Computed values

According to rev-vdW-DF2, the band of the rock of CH3 bonded to Si (the highest in wavenumber of 3 such; 3 modes per cell) at the reacting site before the step O-SiMe3* + HfCl4 → O-HfCl3* + SiMe3Cl (earlier: SiMe3(NMe2) binds at O-H and loses NMe2 as HNMe2) on α-cristobalite SiO2(101) with 4.9 single silanols per nm² (1.6 nm² cell) (remark: not checked against measurements) has an infrared intensity (per cell, field normal to the surface) of 24 km/mol. At the r2SCAN molecular dynamics level, the recoil ejection of O from the surface of surface obtained by adding 13.3 O atoms per nm² to bare Al(110) (kick along the outward normal to the O atom, which has 2 O-Al bonds to the surface and is outermost, 0.90 nm² cell at 0 K) (remark: not checked against measurements) shows an outward kinetic energy left to the O once it has escaped (estimated after a recoil of 10.72 eV) of 0.28 eV and an outward kinetic energy left to the O once it has escaped (estimated after a recoil of 12.9 eV) of 2.89 eV. According to harmonic transition-state theory on r2SCAN+rVV10//rev-vdW-DF2, the reaction Ni(iPr-amd)2* → Ni(iPr-amd)* + iPr-amd* on Al/Ni-terminated NiAl(110) precovered with 0.6 iPr-amd per nm² (1.64 nm² cell, iPr-amd: N,N'-diisopropylacetamidinate) (remark: the same calculation in rev-vdW-DF2 missed its lab check on clean surfaces' barriers; the layer rearranges into a higher form than its reference, and a lower one may exist; the barrier may be far too high, as the path may not begin at the reactant's lowest pose; the barrier may be far too high, as the top wasn't joined to the reactant; no saddle, as the path falls straight to the products; may be too fast, as any rise to the separated fragments isn't counted) has a log10 of the forward rate constant in s⁻¹ (200 °C) of 3.3, a log10 of the forward rate constant in s⁻¹ (300 °C) of 4.8 and a log10 of the forward rate constant in s⁻¹ (400 °C) of 5.9. According to r2SCAN+rVV10 on rescaled rev-vdW-DF2 geometries, penetration of atomic fluorine into the scandium-terminated (010) surface of ScSi (axes c < a < b, the most weakly bound atom of an adsorbed layer of 10.3 F atoms/nm² (6 per cell), with the others left on the surface, from its most stable site on the surface to that up to 2.15 Å deep) (remark: not checked against measurements; the saddle leads to a state with another adatom moved) has an overall barrier (without zero-point energy) of 1.43 eV. According to rev-vdW-DF2, Zr(CH3C(CH2)CH3)Cl3 adsorbed on Al-terminated D023-ZrAl3(110) has a net Bader charge on the adsorbate of -2.16 e, a work function change on adsorption (one adsorbate per 1.47 nm²) of 0.03 eV and a highest harmonic wavenumber of the adsorbate of 2996 cm-1. According to HSE06 ΔSCF on r2SCAN+rVV10 geometries, an N atom (in C6H17HfN2O; bonded to 2 C and Hf) of the adsorbed product of the step O-Hf(NEtMe)3* + H2O → O-Hf(NEtMe)2(OH)* + HNEtMe (earlier: Hf(NEtMe)4 binds at O-H and loses NEtMe as HNEtMe) on amorphous InGaZnO4 with 6.9 OH groups/nm² (coverage 0.86 per nm²) (remark: its lab check passed, but had no case like this; one small patch, and a learned potential made the glass; the surface is metastable, as it has a lower form; the product may have lower forms) has a core-level N 1s binding energy (from the vacuum level of the adsorbate-free surface, calibrated to one measured line) of 401.80 eV. According to HSE06 hybrid DFT, Mg on Si's site next to Si on C's site in 4H-SiC (P63mc) (4H polytype, charge -1, spin 1/2, on the quasi-cubic site of C and the quasi-cubic site of Si, about C3v symmetry, nucleus: C with 4 Si at 1.92 to 1.95 Å and 1 Mg at 2.41 Å, 4.82 Å from the atom with the most spin) has an isotropic ¹³C hyperfine coupling a of 20.8 MHz, an axial ¹³C hyperfine coupling b (A∥ = a + 2b) of 0.31 MHz, a net spin on the atom (in its Voronoi cell) of 0.004 electrons, a net s spin on the atom (in its PAW sphere) of 0.003 electrons and a net p spin on the atom (in its PAW sphere) of 0.001 electrons. At the r2SCAN with half a core hole level, an O atom (neighbours Ga at 1.84 Å (which has 4 O), Ga at 1.88 Å (5 O), Ga at 1.89 Å (4 O)) in Ga2O3 in the amorphous phase (defect-free, quenched sample 5, 1 eV broadening, energy scale calibrated to ZnO's measured peak) (remark: such values missed their lab check; a learned potential made the glass) shows an onset of the O K-edge absorption (where the cross-section reaches 0.25 Mb) of 533.66 eV, a centroid of the O K-edge absorption (over 528 to 548 eV) of 539.28 eV, a peak energy of the O K-edge absorption (1st of 3 peaks) of 535.8 eV, a peak energy of the O K-edge absorption (2nd of 3 peaks) of 538.5 eV and a peak energy of the O K-edge absorption (3rd of 3 peaks) of 544.3 eV. At the RPBE//rev-vdW-DF2 level, Rh(CF3C(O)CC(CF3)O) on the Rh(100) surface (remark: the same calculation in rev-vdW-DF2 missed its lab check; a bond is so stretched that an adsorbate may be little more than its pieces; a ligand is bound by another atom than usual) shows a formation energy (against Rh(s), H2O(g), CH4(g), HF(g) and H2(g)) of 12.51 eV. According to optB88-vdW//rev-vdW-DF2, the reaction Al(CH3CH(CH2)CH3)3* → Al(CH3CH(CH2)CH3)2* + CH3CH(CH2)CH3* on Al/Sc-terminated Al3Sc(111) precovered with 15.3 Al per nm² (2.03 nm² cell) (remark: the same calculation in rev-vdW-DF2 missed its lab check on clean surfaces' barriers; the surface itself rearranges; an adsorbed state may be short-lived; the layer rearranges into a higher form than its reference, and a lower one may exist; no saddle, as the path falls straight to the products; the top lies below the separated reactants or products) has an energy of the proposed path's top above the adsorbed reactant of -0.15 eV. According to HSE06 on r2SCAN geometries, an O atom (bonded to 3 Ga; 2.77 Å from the defect) at an O vacancy holding two H (charge +2; as one H on metal and a hydroxyl; the missing O was bonded to 2 Ga and 1 Zn; nearest metals Ga at 1.9 Å, Ga at 1.9 Å, Ga at 3.5 Å, Zn at 3.8 Å and Ga at 3.8 Å) in amorphous gallium-zinc oxide (1:1 Ga:Zn) (remark: such values missed their lab check; a learned potential made the glass; includes a lasting rearrangement of the glass) has a quadrupole coupling C_Q of ¹⁷O of 4.50 MHz. At the r2SCAN+rVV10 level, the band of the C-H stretch of CH2 bonded to C and Ir (the lower in wavenumber of 2 such; one mode per cell) at the reacting site after the step ZnEt* → Zn* + Et* (earlier: ZnEt2 dissociates at its bond to Et) on bare Ir(111) surface (1.0 nm² cell) (remark: such values missed their lab check in r2SCAN+rVV10; noisy force constants; the product may have lower forms) shows a harmonic wavenumber of 2923 cm-1, an anharmonic wavenumber (Morse estimate) of 2769 cm-1 and a harmonic wavenumber with D in place of H of 2130 cm-1. At the HSE06 hybrid DFT level, a pair made of a C substitutional on O and a Si substitutional on Zr (C_O–Si_Zr) in baddeleyite (zirconium oxide) (charge +1, spin 1/2, on the O site with 4 Zr at a mean 2.21 Å, about C1 symmetry, nucleus: Si with 3 O at 1.64 to 1.67 Å and 1 C at 1.86 Å, part of the defect, 1.86 Å from the atom with the most spin) (remark: this charge is never the stable one) shows a net spin on the atom (in its Voronoi cell) of 0.026 electrons, a net s spin on the atom (in its PAW sphere) of -0.004 electrons, a net p spin on the atom (in its PAW sphere) of 0.001 electrons and a net d spin on the atom (in its PAW sphere) of 0.009 electrons. According to rev-vdW-DF2, Cl_ad on Mo3Si(110) (Si termination) (1.5 Cl atoms/nm², most stable site) (remark: this method missed its lab check on pure metals) has an adsorption energy (Cl taken from gaseous HCl minus ½ H2, negative if exothermic) of -1.04 eV. At the LDA on r2SCAN+rVV10 geometries level, a substrate-free film of 7 cation layers cut parallel to (0001) from a wurtzite-type GaN crystal (P63mc) (2×2 cell, with 3 × (OH⁻ added on the positive face and H⁺ added on the negative face), doped with 1 Sc for Ga per 35 Å² cell, dopants in the middle layers) (remark: not checked against measurements; sensitive to the arrangement of H; its sign can depend on which middle layer the dopants took) shows a change on doping in the vacuum-level step (polarization's positive face minus polarization's negative face) of -0.01 eV. According to HISS, a Sb substitutional on Zn (Sb_Zn) in zinc telluride (net spin 1 μB at charge +2 and 0 μB at charge +1) has a mass-weighted displacement ΔQ between the charge states (+2/+1) of 2.46 amu^½ Å and a largest displacement of an atom between the charge states (+2/+1) of 0.09 Å. At the HSE06 hybrid DFT level, a Rh substitutional on Cd (Rh_Cd) in hexagonal cadmium(II) selenide shows a distance from the Rh atom to its nearest neighbour, Se (charge 0) of 2.52 Å and a displacement of the Rh atom from the lattice site (charge 0) of 0.02 Å. According to HSE06-D3(BJ)//r2SCAN+rVV10, the reaction GaCl(g) → GaCl* (adsorption of a growth species) on AlN(000-1) with adsorbed H (H on three top atoms in four, 1.00 nm² cell) (remark: not checked against measurements) has an adsorption energy (negative if bound) of -1.62 eV. At the LC-ωPBE-D3(BJ)/SMD//B3LYP-D4 level, the aqueous oxidation of the Ge-Si bond of GeH2(SiH3)-SiH3 (a cluster model of SiGe) by H2O2 (2 further explicit waters, etchant at 1 mol/L, multistep oxidation) (remark: this method missed its lab check; in ωB97M-V/SMD it lies below a neighboring minimum, so is no barrier from that side) shows a Gibbs energy of the first transition state relative to the separated reactants (Si-O forms and 2 H transfers, 25 °C) of 125.5 kJ/mol. According to optB88-vdW//rev-vdW-DF2, HF adsorbed on θ-CuAl2(101) (Al/Cu-terminated) (remark: the same calculation in rev-vdW-DF2 missed its lab check) has an adsorption energy (negative if bound) of -0.27 eV. At the detailed balance with unit sticking on r2SCAN+rVV10//rev-vdW-DF2 level, cyclo[CH2CH2CH2CHCH] adsorbed on Al/Ru-terminated RuAl(110) (remark: the same calculation in rev-vdW-DF2 missed its lab check on binding energies; the slab's lower magnetic state isn't used) shows a log10 of the desorption rate constant in s⁻¹ (200 °C) of 1.0, a log10 of the desorption rate constant in s⁻¹ (300 °C) of 3.9 and a log10 of the desorption rate constant in s⁻¹ (400 °C) of 5.8. According to r2SCAN+rVV10 on r2SCAN geometries, one impact of a neutral 50 eV Ar atom on bare Cu(111) (incident at 55° from the normal, on a line that passes 1.26 Å from Cu at the top and 0.38 Å from Cu at the top, slab at 0 K, at the moment of the greatest force on the projectile) (remark: not checked against measurements; one trajectory, not a mean) has a potential energy (relative to the slab at rest and the projectile far away) of 12.82 eV. According to r2SCAN meta-GGA, Ti substituting for Al at the coincidence interface of Al3Sc(111) with Ti(0001) (substituting for Al 3.6 Å from the interface plane, one solute atom per 0.87 nm², matched at 1:4 surface cells, rotated by 0°, Ti strained by -1.6% and -1.6%) (remark: not checked against measurements; an idealized interface, with no sites tried inside the Ti) has a segregation energy from a substitutional site in bulk Al3Sc (negative if bound) of -0.05 eV. At the r2SCAN+rVV10//rev-vdW-DF2 level, SiHCl2 coadsorbed with a pre-existing acetylacetonate adlayer (2.6 acac per nm²) on a Co/Si-terminated CoSi(100) slab (1.56 nm² cell, acac: acetylacetonate) (remark: the same calculation in rev-vdW-DF2 missed its lab check on clean surfaces; the slab's lower magnetic state isn't used) shows a formation energy (against HCl(g), SiH4(g) and H2(g)) of -2.75 eV. According to optB88-vdW//rev-vdW-DF2, SiH3N(CH3)2 on Si-terminated NbSi2(10-12) with 6.5 Br atoms per nm² preadsorbed (1.53 nm² cell) (remark: a rough estimate, and no saddle; the path's top lies elsewhere) has an energy to press the molecule through the layer, relative to the gas of 0.55 eV. According to RPBE ΔSCF on r2SCAN+rVV10 geometries, a surface Co atom (bonded to 9 Co, and to S of the adsorbate; 0.1 Å above the adsorbate-free surface's top heavy atom; one of 2 alike) beside intact adsorbed BuSH on pristine Co(0001) (coverage 1.19 per nm²) (remark: its lab check passed, but had no case like this; its calibration, in a metal, may not carry over; at best metastable, as a reacted form is lower; about the mean of a spin-split line) has a core-level Co 2p3/2 binding energy (from the Fermi level, calibrated to one measured line) of 778.16 eV. At the r2SCAN meta-GGA level, an O atom (bonded to 3 In; 3.00 Å from the defect) at interstitial H (charge +1; as a hydroxyl; nearest metals In at 2.4 Å, In at 2.4 Å, In at 2.5 Å, In at 2.7 Å and In at 3.5 Å) in amorphous In2O3 (remark: such values missed their lab check; a learned potential made the glass; the structure isn't a minimum in HSE06) shows a quadrupole coupling C_Q of ¹⁷O of 3.97 MHz and a field-gradient asymmetry η of 0.21. At the r2SCAN+rVV10 level, Y- and Nb-codoped o-HfO2 (Pca2₁), Y at 6.25% and Nb at 6.25% of the cation sublattice ((001) film at -2% biaxial strain, one quasi-random Hf28Y2Nb2O64 cell, uniform polarization reversal with oxygen crossing the cation planes, through Pbcm) shows a volume per cation site (at the transition state) of 32.20 Å³ and a calculated band gap (at the transition state) of 3.62 eV. According to optB88-vdW//rev-vdW-DF2, Al(C2H5)3 adsorbed on Al-terminated Al3Ti(110) precovered with 5.0 C2H5 per nm² (1.4 nm² cell) (remark: the same calculation in rev-vdW-DF2 missed its lab check on clean surfaces; it may split as it lands) has an adsorption energy (negative if bound) of -0.79 eV. At the HSE06 hybrid DFT level, interstitial N (N_i) in zinc(II) oxide (charge +1, 2 unpaired electrons) (remark: from a small supercell, whose images affect the defect strongly) shows an on-site force constant of N (softest direction) of 1.9 eV/Å², an on-site force constant of N (intermediate direction) of 8.5 eV/Å² and an on-site force constant of N (stiffest direction) of 68.1 eV/Å². At the ωB97X-D3(BJ) level, the product complex for the gas-phase ligand-exchange reaction Nb(CH3)2Cl3 + Al(CH3)3 → Nb(CH3)3Cl2 + Al(CH3)2Cl (singlet) shows a Nb-Cl distance (bond that the reaction breaks) of 2.63 Å, a Nb-Cl Mayer bond order (bond that the reaction breaks) of 0.54, a Al-C distance (bond that the reaction breaks) of 3.79 Å, a Al-C Mayer bond order (bond that the reaction breaks) of 0.00, a Nb-C distance (bond that the reaction forms) of 2.15 Å and a Nb-C Mayer bond order (bond that the reaction forms) of 1.14. According to HSE06 hybrid DFT, La on Hf's site next to P on Si's site in HfSiO4 (I41/amd) (charge -1, spin 1/2, about C1 symmetry, nucleus: O with 1 Si at 1.63 Å and 2 Hf at 2.11 to 2.26 Å, 3.21 Å from the atom with the most spin) (remark: this charge is never the stable one) has an isotropic ¹⁷O hyperfine coupling a of -12.8 MHz, an axial ¹⁷O hyperfine coupling b (A∥ = a + 2b) of -2.11 MHz, a quadrupole coupling eQVzz/h of ¹⁷O of -2.78 MHz, a field-gradient asymmetry η of 0.89, a net spin on the atom (in its Voronoi cell) of 0.026 electrons and a net s spin on the atom (in its PAW sphere) of 0.001 electrons.